* pyrochlore Ti₂La₂O₇, +2% biaxial strain in the (001) plane, other dimensions held: PBEsol energy relative to the unstrained cell 12.99 meV/atom, mean in-plane stress, positive in tension 7.882 GPa
* AlInO₃ (Cm), -1% biaxial strain in the (001) plane: PBEsol energy relative to the unstrained cell 1.557 meV/atom, mean in-plane stress, positive in tension -1.956 GPa
* ilmenite TiNiO₃, +1.2% uniaxial strain along [1-100]: PET-OMat-S (machine-learned potential) energy relative to the unstrained cell 0.983 meV/atom, uniaxial stress, positive in tension 2.619 GPa
* spinel Ga₂MgO₄ (Fd3̄m), +1.5% biaxial strain in the (001) plane: PET-MAD-S 1.6+D3(BJ) (machine-learned potential) energy relative to the unstrained cell 2.661 meV/atom, mean in-plane stress, positive in tension 2.728 GPa
* GeSi₅ (I4̄m2), -1% biaxial strain in the (110) plane: PBE energy relative to the unstrained cell 2.173 meV/atom, mean in-plane stress, positive in tension -1.651 GPa
* Mg5ZnO6 (C2/m), +1.2% biaxial strain in the (001) plane: rigid-ion Morse (force field) energy relative to the unstrained cell 2.706 meV/atom, mean in-plane stress, positive in tension 3.713 GPa
* BaSrTi2O6 (P4/mmm), +4.5% shear strain between [110] and [001]: SevenNet-0 (machine-learned potential) energy relative to the unstrained cell 6.151 meV/atom, shear stress 4.180 GPa
* Pb₅SiC₂ (P3m1), +1.5% biaxial strain in the (0001) plane: SevenNet-0 (machine-learned potential) energy relative to the unstrained cell 2.759 meV/atom, mean in-plane stress, positive in tension 1.160 GPa